Computed values

CsCl-type CsI [Pm-3m], (110) surface, 9.6 Å film / GGA-PBEsol / electron affinity: 1.55 eV [experiment: CsI (Pm-3m): electron affinity 0.1 eV]
ZnMgO2 [No. 156], Sb_Mg, -1% equibiaxial strain parallel to (0001), Sb doping level 25% / PBE+D3 / computed widest gap near the Fermi level: 2.087 eV / computed gap between filled and empty levels: 0.000 eV [experiment: Mg0.5Zn0.5O (alloy): band gap 4.5 eV (film)]